formula & space group & functional & result \\
\hline
Hg$_8$Ag & I4/mmm & SCAN & density of states within about 0.2 eV of the Fermi energy 0.287 states/eV per atom \\
TiFe$_2$In & P4/mmm & MACE-MPA-0 (machine-learned potential) & formation energy per atom 0.0 eV/atom \\